First-principles data

Within r2SCAN, ScIrAu$_{2}$ [P4/mmm] is found to have a density of states at the Fermi level with spin-orbit coupling of 0.16 per eV per atom.

TiPtCuIn [F-43m] was studied in r2SCAN, where its density of states at the Fermi level with spin-orbit coupling equals 0.41 per eV per atom.

CaAuZn2Al [Imm2] was studied in r2SCAN, where its density of states at the Fermi level with spin-orbit coupling equals 0.45 per eV per atom.

Ti$_{5}$TaN$_{6}$ [C2/m] was studied in r2SCAN, where its density of states at the Fermi level with spin-orbit coupling equals 0.43 per eV per atom and its SOC-corrected cohesive energy equals 6.76 eV/atom.

Within r2SCAN, V5Pt [C2/m] is found to have a density of states at the Fermi level with spin-orbit coupling of 0.64 per eV per atom and a SOC-corrected cohesive energy of 5.04 eV/atom.

Within r2SCAN, Rh$_{5}$Ir$_{6}$Cu [Immm] is found to have a density of states at the Fermi level with spin-orbit coupling of 1.16 per eV per atom and a SOC-corrected cohesive energy of 5.69 eV/atom.

Within r2SCAN, Sc4TeSe [P21/m] is found to have a density of states at the Fermi level with spin-orbit coupling of 0.63 per eV per atom.

Within r2SCAN, Sc$_{5}$Pd$_{4}$Au [P4/mmm] is found to have a density of states at the Fermi level with spin-orbit coupling of 0.67 per eV per atom.